According to RPBE on r2SCAN+rVV10 geometries, single Cs atom on freestanding pristine monolayer PtSe₂ in the 1T phase (remark: the same calculation in r2SCAN+rVV10 missed its lab check; may not be converged) has an energy at the penetration transition state, referenced to the free atom of 4.09 eV.
According to r2SCAN+rVV10, a single Ti atom on free-standing graphene with a single C vacancy (biaxial tension, 4%) (remark: this method missed its lab check; the saddle is unconfirmed) has an energy at the penetration transition state, referenced to the free atom of -5.80 eV, an E_f of the penetration transition state (μ_Ti = bulk Ti) of -0.93 eV and a transition-state energy for passing through the sheet, relative to an adatom on the pristine sheet of -3.85 eV.
At the RPBE on r2SCAN+rVV10 geometries level, Rh single atom on freestanding graphene with a one-hexagon pore whose 6 edge atoms are singly passivated by F (remark: the same calculation in r2SCAN+rVV10 missed its lab check) shows an energy at the penetration transition state, referenced to the free atom of 0.28 eV and a transition-state energy for passing through the sheet, relative to an adatom on the pristine sheet of 1.18 eV.
According to r2SCAN+rVV10, single Ti atom on free-standing ML 1T-PtSe₂ with a top-bottom Se vacancy pair at the shortest possible separation (remark: this method missed its lab check; may not be converged) has an energy at the penetration transition state, referenced to the free atom of -6.03 eV and an E_f of the penetration transition state (μ_Ti = bulk Ti) of -1.16 eV.